Simulation summary

| Crystal | Symmetry | System | Functional | Remark | Result |
|---|---|---|---|---|---|
| SiO₂-on-silicon system with (111) substrate orientation | - | Si atom (bonded to 3 Si at 2.31 Å; 0.0 Å from the defect's centre; 1.5 Å into the Si from the interface) at a Si dangling bond (backed by three Si, a centre of the Pb family) (charge +1; 1.5 Å into the Si from the interface) in a stack | HSE06 hybrid DFT | one small model of the interface | IAO partial charge on Si in the ground state 0.27 e |
| Ni₂Al₃ | No. 164 | vanadium diffusion via vacancies, substitutional on the Ni site, paired with V_Ni | r2SCAN meta-GGA | - | Bader charge on V at the saddle point 0.21 e; local magnetic moment on V in the transition state 1.90 Bohr magnetons; saddle-point relaxation volume 8.9 Å3; closest V-Al contact in the saddle-point configuration 2.53 Å; closest V-Ni contact in the saddle-point configuration 2.69 Å |
| clean Mo(110) | - | C atom (bonded to 2 H, O and C; one of 3 alike) of intact adsorbed (3-aminopropyl)triethoxysilane, θ = 0.65 nm⁻² | r2SCAN+rVV10 | - | min. C-H bond distance 1.09 Å; longest C–H bond length 1.10 Å; bond distance R(C–O) 1.47 Å; d(C–C) 1.50 Å; perpendicular height above the outermost heavy atom of the adsorbate-free substrate 3.2 Å |
| bare tetragonal SrTiO3(001), SrO-ended | - | ordered monolayer of C6H6O (R-OH → RO* + H*, R = phenyl, H* on a surface anion), Γ = 4.95 molecules nm⁻², 3/cell | optB88-vdW on rev-vdW-DF2 geometries | not checked against measurements | energy of reaction per attached molecule starting from the unfunctionalised substrate and the gas (negative if downhill) -1.86 eV |
| reaction Rh(CH2CHCHCH2)(Cp)* → Rh(Cp)* + CH2CHCHCH2* on Rh(111) precovered with 7.6 CO per nm² | - | supercell area of 1.57 nm² | rev-vdW-DF2 | this method missed its lab check on clean surfaces' barriers; an adsorbate's ring lies on the surface, and has nearly left its metal; a lower path may have been missed; DFT didn't follow the whole path | energy barrier for the surface reaction from the adsorbed initial state 1.13 eV |
| gas-phase adduct of VCl₄ with H₂O₂ preceding protonolysis to V(OOH)Cl₃ and HCl | - | doublet state | ωB97X-D3(BJ) | - | S_rel (298 K, 1 bar, separated reactants as zero) -147.1 J/(mol K); Hirshfeld charge of the first reactant fragment -0.13 e; N_α − N_β on the first reactant fragment 0.99 |
| Mo2N | I41/amd | Os on N's site | r2SCAN meta-GGA | not checked against measurements; the host's order may not be its lowest; the perfect host can distort, which makes this less sure; the ideal crystal is unstable in this method | Os impurity formation energy, referenced to bulk Os and N₂ 6.89 eV |
| Mg transport along the coincidence interface of Cu(111) with SiO₂(0001) (α-quartz, O-terminated) | - | domain-matched at 4:1 surface unit cells, 0° twist, SiO₂ carrying strains of 2.8% and 2.8% | DFT (PBEsol) | the same calculation in r2SCAN missed its lab check; an idealized interface; the defect probably lies lower away from the interface | solute segregation energy from the preferred site in bulk copper (negative for binding) -3.18 eV |